DFT results

Crystal & Symmetry & Method & Result \\
\hline
Y$_{2}$MnFeGe$_{2}$C & Cm, no. 8 & r2SCAN+SOC & Mn orbital moment for magnetization along [1 0 0.85] 0.016 μ_B; Fe orbital moment for magnetization along [1 0 0.85] 0.073 μ_B; Mn orbital moment for magnetization along [0.07 0 1] 0.010 μ_B; Fe orbital moment for magnetization along [0.07 0 1] 0.045 μ_B \\
Mn$_{4}$FeNi$_{15}$ & P4/mmm, no. 123 & r2SCAN+SOC & Fe orbital moment for magnetization along the c axis 0.050 μ_B; orbital magnetic moment of iron with spins along the a axis 0.049 μ_B \\
K$_{2}$CrAs$_{2}$ & Ibam, no. 72 & r2SCAN+SOC & orbital magnetic moment of chromium with spins along the a axis -0.008 μ_B; orbital magnetic moment of arsenic with spins along the a axis 0.016 μ_B; Cr orbital magnetic moment (spin quantization axis along b) -0.007 μ_B; As orbital magnetic moment (spin quantization axis along b) 0.015 μ_B \\
CaMg$_{2}$VF$_{8}$ & Cmmm, no. 65 & r2SCAN+SOC & V orbital moment for magnetization along the c axis -0.027 μ_B \\